Compound, Functional, Stabilization energy of the lowest collinear or noncollinear state relative to the ferromagnet [meV per magnetic atom]
B2 MnRh, r2SCAN, 1